Computed values

[HISS] BeO (F-43m), (110) surface, 10.8 Å film: computed direct band gap = 8.257 eV; vs measured: bulk BeO (P63mc): band gap = 10.6 eV
[HSE06+D3] InClBr2 (C2), sheet, 3 layers: computed direct band gap = 4.318 eV
[HSE06] RbScTe2 (R-3m), (11-20) surface, 4.3 Å film: computed direct band gap = 2.697 eV
[revTPSS] (1 0 0) RbAuSeS2 surface (C2/c, no. 15), 12.1 Å film (remark: doubtful: the cells may differ in a second way, such as a distortion that only some of them made, so their differences needn't come from the stated change): computed direct band gap = 1.864 eV
[HSE06] (0 1 0) Ag2PdF4 surface (P2_1/c, no. 14), 13.1 Å film: computed direct band gap = 3.123 eV
[HSE06] Cd3Hg2STe4 (R3m), (11-20) surface, 6.8 Å film: computed direct band gap = 1.917 eV
[HSE06] (11-20) corundum-type titanium(III) oxide surface (R-3c, no. 167), 10.1 Å film: computed direct band gap = 0.861 eV
[HSE06] Sr6SeTe5 (C2/m), (010) surface, 13.9 Å film: computed direct band gap = 2.385 eV
[HISS+SOC] Ga2Al2P3As (P3m1), (11-20) surface, 3.9 Å film: computed direct band gap = 3.187 eV
[HISS] (11-20) Mg2Cd3STe4 surface (R3m, no. 160), 4.5 Å film: computed direct band gap = 3.478 eV
[HSE06] Na2AgPO4 (I-42m), (100) surface, 12.1 Å film: computed direct band gap = 2.197 eV
[HSE12s] FrNa2P (Pmmn), (100) surface, 9.9 Å film: computed direct band gap = 0.669 eV
[r2SCAN] BeHgS2 (R3m), (11-20) surface, 5.6 Å film: computed direct band gap = 2.179 eV
[HSE06] CaWO4 (calcium tungstate) (P2/c, no. 13), (0 1 0) slab, 5.8 Å film: computed direct band gap = 6.049 eV
[r2SCAN] Sr2Sn, (001) surface slab, about 10 Å thick, with Ba for the outermost Sr: computed direct band gap = 0.393 eV
[r2SCAN] (1 0 1) BaPbCl4 surface (P4/mmm, no. 123), 16.3 Å film: computed direct band gap = 3.930 eV
[LDA] AgSbSe (Pnma), (010) surface, 4.3 Å film: computed direct band gap = 0.417 eV
[HISS] (11-20) LiAgC2 surface (P-6m2, no. 187), 5.6 Å film: computed direct band gap = 3.528 eV
[HISS] (0 1 0) CdHg4ZnS6 surface (Cm, no. 8), 18.4 Å film: computed direct band gap = 1.814 eV
[LDA] (0 0 1) KLiCu2Cl4 surface (I222, no. 23), 16.0 Å film: computed direct band gap = 2.168 eV
[r2SCAN] BaO (P63/mmc), (10-10) surface, 15.6 Å film: computed direct band gap = 2.189 eV; vs measured: bulk BaO (NaCl type, Fm-3m): smallest direct gap = 3.98 eV (single crystal, 2 K, direct gap at X point)
[HSE06] SnGeBi4Te8 (P2/m, no. 10), two-dimensional (2D) nanosheet, 2 layers: computed direct band gap = 1.056 eV, mh* (harmonic average over directions) = 0.991 m_e
[HSE06] (1 1 0) CaLaAgTe3 surface (P2_1/m, no. 11), 7.7 Å film: computed direct band gap = 1.724 eV
[HSE06] (0 1 0) Sr2ScNbO6 surface (P2_1/c, no. 14), 11.4 Å film: computed direct band gap = 4.484 eV